- tetragonal WCo2Pt (100) in #119, 5.5 Å film: LDA (remark: doubtful: it includes the strain energy of another functional's geometry) surface energy 3.57 J m⁻²
- rhombohedral SrIr2CuGa4 (11-20) in #166, 4.2 Å film: PET-OMat-S (machine-learned potential) surface energy 0.88 J m⁻²
- rhombohedral BaPtZnIn (11-20) in #160, 4.5 Å film: HSE06 (remark: doubtful: it includes the strain energy of another functional's geometry) surface energy 0.68 J m⁻²
- hexagonal Ir (0001) in #194, 15.5 Å film: PBEsol surface energy 2.74 J m⁻²
- trigonal BaAlSnH (11-20) in #156, 6.9 Å film: r2SCAN+rVV10 (remark: doubtful: it includes the strain energy of another functional's geometry) surface energy 0.92 J m⁻²
- MgIn2Po4 in I-42m, (101) surface, 11.4 Å film: LDA (remark: doubtful: it includes the strain energy of another functional's geometry) surface energy 0.40 J m⁻²
- tetragonal Pt5Pd3 (110) in #123, 3.9 Å film: optB88-vdW (remark: doubtful: it includes the strain energy of another functional's geometry) surface energy 2.00 J m⁻²
- tetragonal LaRhPdIn2 (100) in #129, 4.5 Å film: PET-OMAD-S (machine-learned potential) surface energy 0.80 J m⁻²
- Bi2O3 in Pbcn, (010) surface, 5.2 Å film: LDA (remark: doubtful: it includes the strain energy of another functional's geometry) surface energy 0.37 J m⁻²
- hexagonal Pd3In (0001) in #194, 20.4 Å film: HSE06 (remark: doubtful: it includes the strain energy of another functional's geometry) surface energy 1.21 J m⁻²
- cubic Y2CoZn (110) in #225, 4.8 Å film: MACE-MPA-0 (machine-learned potential) surface energy 0.82 J m⁻²
- tetragonal Rb2TeCl2Br4 (101) in #87, 6.1 Å film: PBEsol surface energy 0.05 J m⁻²
- hexagonal MgPdGa (10-10) in #189, 14.9 Å film: r2SCAN+SOC (remark: doubtful: it includes the strain energy of another functional's geometry) surface energy 1.13 J m⁻²
- monoclinic Ga2PSb (010) in #8, 8.2 Å film: PBEsol surface energy 0.61 J m⁻²
- hexagonal Sc2AuAl3 (10-10) in #194, 9.3 Å film: r²SCAN surface energy 1.38 J m⁻²
- tetragonal La4PdNi (101) in #124, 4.7 Å film: MACE-MPA-0 (machine-learned potential) surface energy 0.59 J m⁻²
- NiS2 in Pnnm, (100) surface, 4.5 Å film: LDA (remark: doubtful: it includes the strain energy of another functional's geometry) surface energy 1.01 J m⁻²
- monoclinic ZrO2 (001) in #12, 13.0 Å film: LDA (remark: doubtful: it includes the strain energy of another functional's geometry) surface energy 1.46 J m⁻²; vs experiment: ZrO2 (amorphous): mean surface energy = 0.7 J/m² (surface enthalpy, derived from calorimetric data)
- tetragonal InBi3Te4 (100) in #139, 16.0 Å film: BEEF-vdW (remark: doubtful: it includes the strain energy of another functional's geometry) surface energy 0.25 J m⁻²
- cubic Ba3Pd4Zn4 (100) in #217, 7.9 Å film: HSE06 (remark: doubtful: it includes the strain energy of another functional's geometry) surface energy 0.77 J m⁻²
- monoclinic Ca2BiF (001) in #14, 3.4 Å film: vdW-DF3-opt1 (remark: doubtful: it includes the strain energy of another functional's geometry) surface energy 0.56 J m⁻²
- rhombohedral KBiTe2 (10-10) in #166, 6.5 Å film: HISS (remark: doubtful: it includes the strain energy of another functional's geometry) surface energy 0.52 J m⁻²
- tetragonal Rh2Pt (100) in #139, 5.4 Å film: WC (remark: doubtful: it includes the strain energy of another functional's geometry) surface energy 2.81 J m⁻²
- Sc2Ni6B in Fm-3m, (111) surface, 8.6 Å film: r²SCAN surface energy 1.78 J m⁻²